DFT results

Crystal; Symmetry; Case; Functional; Calculated band gap [eV]; measured
LuO2Sb; C2/m; -; HSE06; 0.0; -
C2NaO2; C2/m; -; OFR2; 2.2; -
L12 TaCo3; Pm-3m; +0.8% biaxial strain in the (111) plane; HSE06; 0.0; -
D03 triiron aluminide; -; -; PBEsol+DMFT; 0.0; band gap = 0 eV (metallic, no gap)